Simulation summary

| crystal | space group | system | functional | result |
|---|---|---|---|---|
| HfTa$_{2}$Nb$_{2}$C$_{5}$ | Cm | +1.6% biaxial (001) strain at constant perpendicular cell length | PBEsol | avg. NN distance r$_{NN}$ 2.235 Å; shortest Nb–X distance (X in the first shell) 2.228 Å; largest Nb–ligand distance in the first coordination shell 2.294 Å |
| WHfV$_{2}$O$_{8}$ | Cmmm | at the lattice parameters of WTiV$_{2}$O$_{8}$ | LDA | avg. NN distance r$_{NN}$ 1.902 Å; average distance from the Hf site to its 6 nearest neighbors 2.040 Å |